At the r2SCAN+U level, triclinic EuCr2(P2O7)2 (#2) shows a V/N of 11.9 A^3/atom.
At the r²SCAN level, monoclinic Li2Tl2PuS4 (#12) shows an effective mass of electrons of 7.10 mₑ.
At the r2SCAN+rVV10 level, ZrBrCl2 (Amm2) shows an effective mass of electrons of 2.30 mₑ.
According to HSE, triclinic FeSi4As4 (#1) has a calculated E_gap of 1.74 eV.
According to r2SCAN+U, orthorhombic BaLuCo4O7 (#33) has a fully spin-polarised energy range at the top of the valence band of 0.07 eV and an E_CBM(opposite spin) − E_CBM of 1.78 eV.
At the r²SCAN level, monoclinic SrPt4P6 (#15) shows an effective mass of electrons of 0.32 mₑ.
According to r2SCAN+rVV10 shifted to the HSE06 gap, triclinic C7H5BrClNO2 (#1) has a refractive index n at 19° from [100] (λ = 589 nm) of 1.61, a refractive index at 589 nm for light polarized at 28° to b of 1.86 and an index of refraction at 589 nm for light polarized perpendicular to the ab-plane of 1.97.
At the r²SCAN level, YAgIn (P63/mmc) shows a bare plasma frequency ω_pl of 5.12 eV, an rms Fermi velocity ⟨v_F²⟩^(1/2) of 6.60 ×10⁵ m/s, a ρ_0 × λ of 12.9 ×10⁻¹⁶ Ω m², a smallest principal plasma frequency of 4.26 eV, a plasma frequency along the direction where it is highest of 6.51 eV and a product of bulk resistivity and mean free path (ρ_0λ) along the optimal axis of 8.14 ×10⁻¹⁶ Ω m².